We ran r2SCAN+rVV10 on Zr substituting for Nb at a (11$\bar{2}$0)-oriented 180° domain wall in R3c LiNbO$_{3}$ (the Y wall, charge -1, defect at (0.5, 0.5, 0.5) of the non-polar parent's rhombohedral cell, one defect per 82 Å² of wall) and found that its shortest bond distance around Zr at the energetically preferred domain-wall site is 2.02 angstrom, its Zr Bader charge at the energetically favoured wall site is 2.70 e, its shortest Zr bond length in the preferred domain is 2.01 angstrom and its Bader charge of Zr in its preferred domain is 2.68 e.
We ran r2SCAN+rVV10//rev-vdW-DF2 on the surface step CH$_{2}$CHCHCH$_{2}$* + O* → CH$_{2}$CHCCH$_{2}$* + OH* on the (10$\bar{1}$5) face of ruthenium (remark: not checked against measurements) and found that its ΔE$_{r}$ (each adsorbed species calculated separately) is 0.65 eV.
We ran HSE06 on the B$_\text{Si}$–F$_\text{O}$ pair in alpha-quartz silicon(IV) oxide (charge -1, spin 1/2, about C1 symmetry, nucleus: O with 2 Si at 1.61 Å, 3.62 Å from the atom with the most spin) (remark: this charge is never the stable one) and found that its integrated p spin density inside the atomic PAW sphere is 0.002 electrons.
We ran RPBE on rescaled rev-vdW-DF2 geometries on subsurface interstitial H under the Nb(110) surface (1.6 H atoms/nm², most stable site 2.15 to 4.3 Å deep) (remark: the same calculation in rev-vdW-DF2 missed its lab check on pure metals) and found that its E$_{abs}$ = E(host + H) − E(host) − ½ E(H$_{2}$, gas) is -0.29 eV and its relative energy (on-surface hydrogen taken as zero) is 0.51 eV.
When the reaction Ru(EtCp)2 → Ru(EtCp)* + EtCp* (Ru(EtCp)2 = bis(ethylcyclopentadienyl)ruthenium) on bare amorphous Al2O3 (1.11 nm² cell, gas at 10 Pa) is calculated with transition-state theory on optB88-vdW//r2SCAN+rVV10 (remark: r2SCAN+rVV10 missed its lab check on sticking probabilities; includes a rearrangement of the surface; one patch of a glass that a learned potential made; the product can fall back, so it assumes a further step that takes 1 s; the saddle covers only part of the step), the log10 of the site-normalized net reaction rate in s⁻¹ at 150 °C, with competing channels neglected is -19.7, the log10 of the site-normalized net reaction rate in s⁻¹ at 250 °C, with competing channels neglected is -15.8, the log10 of the site-normalized net reaction rate in s⁻¹ at 350 °C, with competing channels neglected is -13.5 and the log10 of the site-normalized net reaction rate in s⁻¹ at 450 °C, with competing channels neglected is -13.3.
When W adatom (single) on W(110), top layer W_3Ga in composition is calculated with transition-state theory on PBEsol with r2SCAN+rVV10's prefactor (remark: not checked against measurements; the added element's arrangement is assumed), the jump rate per path along the easiest diffusion direction at 25 °C is 3e-16 s⁻¹, the jump rate per path along the easiest diffusion direction at 100 °C is 1.1e-10 s⁻¹, the jump rate per path along the easiest diffusion direction at 250 °C is 0.00026 s⁻¹ and the jump rate per path along the easiest diffusion direction at 400 °C is 0.86 s⁻¹.
When an isolated system of one neutral nickel atom and one neutral yttrium atom (lowest electronic state found, the interaction energy over the bare nuclei's repulsion) is calculated with scalar-relativistic r2SCAN (remark: not checked against measurements), the screening function at r = 0.25 Å is 0.176, the screening function at r = 0.3 Å is 0.137, the screening function at r = 0.35 Å is 0.107, the screening function at r = 0.4 Å is 0.0849, the screening function at r = 0.45 Å is 0.0683 and the screening function at r = 0.5 Å is 0.0553.
When an isolated pair of neutral Tc atoms (lowest electronic state found, the interaction energy over the bare nuclei's repulsion) is calculated with scalar-relativistic r2SCAN (remark: not checked against measurements; r2SCAN's free Tc atom has a configuration that isn't the lowest in CCSD(T)), the screening function at r = 1 Å is 0.00669, the screening function at r = 1.1 Å is 0.00433, the screening function at r = 1.2 Å is 0.00274, the screening function at r = 1.3 Å is 0.00165, the screening function at r = 1.4 Å is 0.000916 and the screening function at r = 1.5 Å is 0.000427.
We ran DD-PBE0 on the O-site N dopant in low-density a-InGaZnO$_{4}$ (5.24 g/cc) (at an O site originally bonded to Ga at 1.87 Å, In at 2.11 Å, In at 2.15 Å) (remark: a learned potential made the glass; not checked against measurements, and a related check on crystals missed; a single hole may be bound too weakly; one site in one model) and found that its (+1/0) donor level below the conduction band is 1.53 eV, its (0/-1) acceptor level below the conduction band is 1.87 eV, its (+1/0) donor level above the valence band is 2.28 eV and its (0/-1) acceptor level above the valence band is 1.94 eV.
When the reaction Al(N(CH3)2)3* + ScCp2Cl* → Al(N(CH3)2)3Cl* + ScCp2* on Al/Sc-terminated Al3Sc(111) is calculated with rev-vdW-DF2 (remark: this method puts whole depositions too far uphill), the ΔE$_{r}$ (each adsorbed species calculated separately) is -0.01 eV.
We ran GGA-PBEsol on Ta impurity at the Sigma 3 (111) symmetric tilt boundary about [1$\bar{1}$0] in bcc Mo (one solute atom per 0.69 nm²) (remark: the same calculation in r2SCAN missed its lab check) and found that its minimum segregation energy over all sites, relative to a substitutional site in bulk Mo (negative if bound) is 0.03 eV.
When a free-standing (100) film of 8 cation layers cut from tetragonal (P42/nmc) HfO2 (indexed on a 3.6 × 3.6 × 5.2 Å cell, with 2 × (O replaced by 2 F) on each face per 37 Å² cell) is calculated with r2SCAN+rVV10 (remark: not checked against measurements; it may have no barrier to the lower form; only metastable), the mean effective coordination number CN_eff for cation plane 1 from the top surface and its counterpart from the bottom surface is 5.4, the mean effective coordination number CN_eff for cation plane 2 from the top surface and its counterpart from the bottom surface is 7.0, the mean effective coordination number CN_eff for cation plane 3 from the top surface and its counterpart from the bottom surface is 7.0 and the mean effective coordination number CN_eff for cation plane 4 from the top surface and its counterpart from the bottom surface is 6.8.